Simulation summary

Pd3Si-terminated Fe2P-type Pd2Si(0001) / 4 atomic planes of hcp Ru(0001) / Pd3Si-terminated Fe2P-type Pd2Si(0001) junction, layers given from bottom to top, coincidence supercell of 3:19:3 surface cells, strain ≤ 3.3%, close-packed directions rotated by 3° then 3° from one crystal to the next, both leads in the same orientation by LAK + Landauer transport (remark: the same calculation in r2SCAN missed its lab check on sharp joins of pure metals; an idealized interface; may not be converged; a lower structure may exist) → ASR (area-specific resistance) 3.69 fΩ m², electron reflection coefficient R (mean) 64.7 %, area-normalized Landauer conductance 0.1750 ×10¹⁵ S/m²
adsorbate-free m-ZrO2(-111), reaction Zr* + 2 BF3(g) → [2 B in Zr's place, with 2 F adsorbed]* + ZrF4(g) at a top Zr atom (originally bonded to 6 O), 1.33 nm² surface cell by r²SCAN+rVV10 (remark: not checked against measurements) → reaction energy of the conversion -2.14 eV
amorphous HfO2 bearing 6.7 OH groups per square nanometer, surface Hf atom (bonded to 6 O, and to N of the adsorbate; 3.3 Å below the adsorbate-free surface's top heavy atom) beside intact adsorbed N2O, areal coverage of 0.84 per square nanometer by r²SCAN+rVV10 (remark: one small patch, and a learned potential made the glass) → minimum Hf–O bond length 1.97 angstrom, distance from Hf to its farthest bonded O neighbor 2.25 angstrom, substrate–adsorbate bond distance d(Hf–N) 2.83 angstrom
amorphous InGaZnO4, Zn atom (neighbours O at 1.94, 1.98 and 2.06 Å; H at 1.72 and 1.74 Å; nearest metal Zn at 2.71 Å; 1.72 Å from the defect) at an O vacancy holding two H (charge +1; as two H on metals; the missing O was bonded to 1 Ga and 3 Zn; nearest metals Zn at 1.8 Å, Zn at 1.9 Å, Zn at 2.6 Å, Ga at 3.1 Å and In at 3.4 Å) by r2SCAN (remark: a learned potential made the glass; the structure isn't a minimum in HSE06; the isotropic part lacks core polarization; this form is never the stable one in HSE06) → isotropic ⁶⁷Zn hyperfine coupling constant -50.5 MHz, smallest-magnitude principal component of the zinc-67 hyperfine interaction -31.8 MHz, ⁶⁷Zn hyperfine principal value (intermediate in magnitude) -56.7 MHz, ⁶⁷Zn hyperfine tensor eigenvalue of greatest magnitude -63.2 MHz
H-terminated Ge(111) (one H per surface Ge atom), etch step (*Ge)GeF3 + HF(g) → *GeH + GeF4(g) (HF breaking the last Ge-Ge back bond; once the site has reacted with 2 HF), 1.25 nm² surface cell by r²SCAN+rVV10 → ΔZPE for reactant adsorption 0.07 eV
Lu + Os system (two neutral atoms in free space), lowest potential curve found, separated-atom asymptote set to zero by scalar-relativistic PBE0 (remark: not checked against measurements; lacks spin-orbit coupling, which matters here) → potential energy of interaction with the atoms 1.8 Å apart 0.547 eV, potential energy of interaction with the atoms 2 Å apart -2.515 eV
wurtzite AlN with B on 4.17% of the cation sites, (0001) film at +1% biaxial strain, one quasi-random Al46B2N48 cell, uniform polarization reversal through the layered hexagonal structure by PBEsol → ferroelectric polarization P_s along c, half of the total reversal 2P_s 131.1 μC/cm²
alpha-quartz SiO2 (P3221), interstitial Cu, net spin 1 μB at charge +2 and 0 μB at charge +1, in a metastable form at charge +1 by HSE06 (remark: such values missed their lab check) → emission bandwidth at 0 K for electron capture by a center of charge +2 0.59 eV
Al3Ti (titanium trialuminide) (I4/mmm, tetragonal), stoichiometric composition, Strukturbericht D0_22 by RPBE + transition-state theory with r²SCAN vibrations (remark: the same calculation in r2SCAN missed its lab check on diffusion in compounds) → local Arrhenius slope −k_B ∂ln D/∂(1/T) at 300 °C for net-transport, non-tracer D of Ti within the basal plane 3.90 eV, lg(D_⊥c/(cm²/s)) of Ti, net-transport non-tracer diffusivity, T = 100 °C -52.7, lg(D_⊥c/(cm²/s)) of Ti, net-transport non-tracer diffusivity, T = 300 °C -34.3, lg(D_⊥c/(cm²/s)) of Ti, net-transport non-tracer diffusivity, T = 400 °C -29.2
CCHCHCCHCC(a) → CHCHC(a) + CCHCC(a) on the ruthenium (10-15) surface by rev-vdW-DF2 (remark: this method missed its lab check) → forward barrier E_a,fwd, referenced to the adsorbed reactant 1.24 eV
alpha-alumina (R-3c, rhombohedral), N-vacancy pair (N(O)–V(Al)), charge -3, spin 1/2, about C1 symmetry, nucleus: Al with 5 O at 1.85 to 2.00 Å and 1 N at 1.89 Å, 1.89 Å from the atom with the most spin by r²SCAN on HSE06 geometries → aluminum-27 nuclear quadrupole coupling eQV_zz/h -6.00 MHz, integrated spin magnetization in the atom's Voronoi volume -0.003 electrons
Cu_Al at the Σ3 (111)[1-10] STGB in CsCl-type IrAl, areal solute density 1/0.62 nm⁻² by PBEsol (remark: not checked against measurements) → lowest segregation energy, referenced to a substitutional site in bulk IrAl (negative values favour segregation) 0.79 eV
W (tungsten) (Im-3m, cubic), Cu diffusion by exchange with a vacancy, W-site substitutional–vacancy pair, vacancy also on the W site by PBEsol on r²SCAN geometries (remark: not checked against measurements) → activation energy for migration in three dimensions 1.79 eV, highest saddle-point energy for solute jumps, relative to the most stable solute–vacancy pair 0.46 eV, vacancy–solute binding energy, positive for attraction 0.22 eV
cyclo-CCHCHCHCH adsorbed on Ni(111) by rev-vdW-DF2 (remark: this method missed its lab check) → ΔE_f [CH4(g)/H2(g) reference] 5.38 eV
Si (silicon), substitutional Cd (Cd(Si)), charge -2, atom: Si with 3 Si at 2.32 Å and 1 Cd at 2.48 Å, 2.5 Å from the defect by r²SCAN ΔSCF (remark: such values missed their lab check; one k-point can split like atoms by about 0.3 eV; the frozen core may make Si's shifts 10 to 20% too large) → ΔE_B(Si 2p) relative to the perfect crystal -1.36 eV, initial-state component of the silicon 2p XPS chemical shift, referenced to the defect-free host -1.31 eV, core-hole screening component of the silicon 2p XPS chemical shift vs. the defect-free crystal -0.05 eV
β-Si3N4(0001) functionalized with NH2 at 6.0/nm² and NH at 6.0/nm², band of the Si-N stretch of NH2 bonded to Si (mixed with the motion of the slab's own bonds; one mode per cell) at the reacting site before the step N-H* + SiMe3Cl → N-SiMe3* + HCl, cell area 1.5 nm² by PBEsol (remark: such values missed their lab check in r2SCAN+rVV10) → ω_harm 828 cm-1